First-principles data

With r²SCAN + spin-orbit coupling + Boltzmann transport with a constant mean free path, we obtain for Hg₂Sr (No. 191) (r2SCAN-relaxed structure) (remark: not checked against measurements; the lattice has imaginary phonons at 295 K in one or more functionals) an orbital magnetoresistance with the field perpendicular to the current (three-axis average, field × mean free path = 100 T nm) of 1.4 %, an orbital magnetoresistance with the field perpendicular to the current (three-axis average, field × mean free path = 1000 T nm) of 33 %, an orbital contribution to the longitudinal magnetoresistance at Bλ = 100 T nm, averaged over x, y and z of 0.36 % and an orbital contribution to the longitudinal magnetoresistance at Bλ = 1000 T nm, averaged over x, y and z of 9.4 %. Calculations on SrZn₂ (No. 74) (r2SCAN-optimized geometry with lattice parameters a < c < b) with HSE06 + Boltzmann transport with a constant mean free path (remark: not checked against measurements) yield an orbital magnetoresistance with the field perpendicular to the current (three-axis average, field × mean free path = 100 T nm) of 3.0 %, an orbital magnetoresistance with the field perpendicular to the current (three-axis average, field × mean free path = 1000 T nm) of 69 %, an orbital contribution to the longitudinal magnetoresistance at Bλ = 100 T nm, averaged over x, y and z of 1.8 % and an orbital contribution to the longitudinal magnetoresistance at Bλ = 1000 T nm, averaged over x, y and z of 24 %.